Simulation summary

When the reaction O-H* + Mn(iPr-amd)2 → O-Mn(iPr-amd)* + HiPr-amd (first ligand exchange; iPr-amd = N,N'-diisopropylacetamidinato) on alpha-cristobalite SiO2 (101) surface, single silanol coverage 4.9 /nm² (1.63 nm² surface cell) is calculated with ωB97M-V//r2SCAN+rVV10 (remark: r2SCAN+rVV10 missed its lab check on barriers; a lower path may exist; a second program differs on some of this step's energies), the activation energy from the adsorbed state is 0.18 eV, the TS energy vs. separated reactants is -1.15 eV, the ΔE‡_rev (adsorbed products) is 0.67 eV and the overall reaction barrier, maximum energy rise from any state to a subsequent state, including product desorption is 0.94 eV.